La₅AuS₄ (C2/m, no. 12); r2SCAN+rVV10; electrons per atom (filled shells, S 3p) 4.5; band centre from the Fermi level (filled shells, S 3p) -4.48 eV